r2SCAN+rVV10 run on C7H7AgO3S (P21/c, #14) finished: mean Bader basin volume (Ag) = 18.3 Å³, mean Bader basin volume (H) = 6.7 Å³, mean Bader basin volume (C) = 10.7 Å³, mean Bader basin volume (O) = 14.5 Å³, mean Bader basin volume (S) = 5.1 Å³
r2SCAN run on CaPtAuSb2 (P21/m, #11) finished: mean Bader basin volume (Ca) = 15.4 Å³, mean Bader basin volume (Pt) = 27.2 Å³, mean Bader basin volume (Au) = 25.1 Å³, mean Bader basin volume (Sb) = 25.4 Å³
r2SCAN run on Ca6SnGe2 (Immm, #71) finished: mean Bader basin volume (Ca) = 17.8 Å³, mean Bader basin volume (Sn) = 61.9 Å³, mean Bader basin volume (Ge) = 42.3 Å³
r2SCAN run on Mg4ZnGa3 (P4/mmm, #123) finished: mean Bader basin volume (Mg) = 6.5 Å³, mean Bader basin volume (Zn) = 27.5 Å³, mean Bader basin volume (Ga) = 30.9 Å³
r2SCAN run on Ge(SO4)2 (R3, #146) finished: mean Bader basin volume (Ge) = 5.9 Å³, mean Bader basin volume (S) = 3.5 Å³, mean Bader basin volume (O) = 14.5 Å³
r2SCAN+U run on Sr2MnMoO6 (P1, #1) finished: mean Bader basin volume (Sr) = 15.8 Å³, mean Bader basin volume (Mn) = 8.4 Å³, mean Bader basin volume (Mo) = 8.8 Å³, mean Bader basin volume (O) = 12.9 Å³
r2SCAN run on Sc8RuBi2 (Immm, #71) finished: mean Bader basin volume (Sc) = 15.6 Å³, mean Bader basin volume (Ru) = 41.0 Å³, mean Bader basin volume (Bi) = 42.8 Å³
r2SCAN run on YMg2Au3 (P-3m1, #164) finished: mean Bader basin volume (Y) = 14.9 Å³, mean Bader basin volume (Mg) = 6.1 Å³, mean Bader basin volume (Au) = 30.4 Å³
r2SCAN run on TiTa3Nb3 (P21/m, #11) finished: mean Bader basin volume (Ti) = 11.8 Å³, mean Bader basin volume (Ta) = 19.2 Å³, mean Bader basin volume (Nb) = 18.6 Å³
r2SCAN run on Ni7Pd5 (C2/m, #12) finished: mean Bader basin volume (Ni) = 11.1 Å³, mean Bader basin volume (Pd) = 14.9 Å³
r2SCAN+rVV10 run on Sr2MnSbSe5 (Cmc21, #36) finished: mean Bader basin volume (Sr) = 19.2 Å³, mean Bader basin volume (Mn) = 13.6 Å³, mean Bader basin volume (Sb) = 22.5 Å³, mean Bader basin volume (Se) = 33.0 Å³
r2SCAN run on Hf2ZrGeO8 (I-42m, #121) finished: mean Bader basin volume (Hf) = 9.9 Å³, mean Bader basin volume (Zr) = 9.7 Å³, mean Bader basin volume (Ge) = 6.8 Å³, mean Bader basin volume (O) = 11.8 Å³
r2SCAN run on TmPd2Si2 (I4/mmm, #139) finished: mean Bader basin volume (Tm) = 15.3 Å³, mean Bader basin volume (Pd) = 18.6 Å³, mean Bader basin volume (Si) = 15.4 Å³
r2SCAN+rVV10 run on KSe2I4 (P1, #1) finished: mean Bader basin volume (K) = 22.3 Å³, mean Bader basin volume (Se) = 31.7 Å³, mean Bader basin volume (I) = 47.8 Å³
r2SCAN run on Hf3Mo3As2P (P-62m, #189) finished: mean Bader basin volume (Hf) = 13.4 Å³, mean Bader basin volume (Mo) = 17.2 Å³, mean Bader basin volume (As) = 20.0 Å³, mean Bader basin volume (P) = 15.4 Å³
r2SCAN+rVV10 run on Cs2PtI2Cl4 (I4/mmm) finished: mean Bader basin volume (Cs) = 37.2 Å³, mean Bader basin volume (Pt) = 17.2 Å³, mean Bader basin volume (I) = 40.2 Å³, mean Bader basin volume (Cl) = 28.9 Å³
r2SCAN run on AgCNH2S2 (I-42d) finished: mean Bader basin volume (Ag) = 20.2 Å³, mean Bader basin volume (C) = 8.9 Å³, mean Bader basin volume (N) = 16.1 Å³, mean Bader basin volume (H) = 2.7 Å³, mean Bader basin volume (S) = 23.2 Å³
r2SCAN+U run on CuHfF6 (C2/m, #12) finished: mean Bader basin volume (Cu) = 8.7 Å³, mean Bader basin volume (Hf) = 9.8 Å³, mean Bader basin volume (F) = 15.9 Å³
r2SCAN run on LaCu2Sn (Pmmn, #59) finished: mean Bader basin volume (La) = 23.5 Å³, mean Bader basin volume (Cu) = 17.4 Å³, mean Bader basin volume (Sn) = 25.8 Å³
r2SCAN+rVV10 run on CsErGeSe3 (P21/m) finished: mean Bader basin volume (Cs) = 37.2 Å³, mean Bader basin volume (Er) = 15.4 Å³, mean Bader basin volume (Ge) = 19.5 Å³, mean Bader basin volume (Se) = 36.7 Å³
r2SCAN run on Li2Si2O5 (Ccc2) finished: mean Bader basin volume (Li) = 3.0 Å³, mean Bader basin volume (Si) = 2.8 Å³, mean Bader basin volume (O) = 18.0 Å³
r2SCAN run on Ca2Sn3 (P4/mbm, #127) finished: mean Bader basin volume (Ca) = 15.8 Å³, mean Bader basin volume (Sn) = 38.2 Å³
r2SCAN+U run on Ba3Mn2PuO9 (P-3m1, #164) finished: mean Bader basin volume (Ba) = 21.1 Å³, mean Bader basin volume (Mn) = 7.2 Å³, mean Bader basin volume (Pu) = 14.5 Å³, mean Bader basin volume (O) = 12.4 Å³
r2SCAN run on ScPtAl2 (Cmcm, #63) finished: mean Bader basin volume (Sc) = 11.6 Å³, mean Bader basin volume (Pt) = 35.4 Å³, mean Bader basin volume (Al) = 11.1 Å³